With DFT-r2SCAN, we obtain for monoclinic Pd5Si in C2/m a field gradient Vzz (Si) of 1.74 ×10²¹ V/m² and a field gradient's asymmetry (Si) of 0.66.

Calculations on CdFe2PaO6 in P1 with r2SCAN+U yield a field gradient Vzz (Cd) of 5.49 ×10²¹ V/m² and a field gradient's asymmetry (Cd) of 0.44.

Calculations on W2Ni5Ir2 in P-1 with DFT-r2SCAN yield a field gradient Vzz (W) of -8.76 ×10²¹ V/m² and a field gradient's asymmetry (W) of 0.84.

With r2SCAN+rVV10, we obtain for monoclinic TlSbSiSe4 in P2_1/m a field gradient Vzz (Tl) of 6.35 ×10²¹ V/m², a field gradient's asymmetry (Tl) of 0.52, a field gradient Vzz (Sb) of -9.00 ×10²¹ V/m², a field gradient's asymmetry (Sb) of 0.90, a quadrupole coupling size (Sb) of 118 MHz and a highest NQR line (Sb) of 31.8 MHz.